Simulation summary

## Ti-Pt-Zn compound TiPt₂Zn₂ (C2/m, #12)
PBEsol results
lowest optical phonon at the zone centre (negative if imaginary): 106.0 cm⁻¹

## ordered Mg₀.₂Hg₀.₄Zn₀.₄Te (I-4m2, #119)
PBEsol results
lowest optical phonon at the zone centre (negative if imaginary): 19.04 cm⁻¹

## Y-Sc-Ru-Ag compound YScRuAg (P4mm, #99)
PET-OMat-S (machine-learned potential) results
lowest optical phonon at the zone centre (negative if imaginary): 88.81 cm⁻¹

## YAuAgAl (F-43m)
PBEsol results
lowest optical phonon at the zone centre (negative if imaginary): 78.43 cm⁻¹